Calculated properties

PBEsol predicts that hexagonal TiB2 has a unit cell dimension a of 3.018 angstrom, a c-axis lattice parameter of 3.186 angstrom, a volumetric mass density of 4.592 g/cc, an average nearest-neighbor distance ⟨dNN⟩ of 1.948 angstrom and a mean Ti–neighbor distance (12 nearest neighbors) of 2.361 angstrom. Experiment gives it a = 3.028, c = 3.228 Å and a density of 4.5 g/cm³ (whisker).

LDA predicts that PdS [P42/mmc] has a formation energy per atom of -0.5 eV/atom. Experimentally, PdS (P42/m) has a formation enthalpy of -0.389 eV/atom.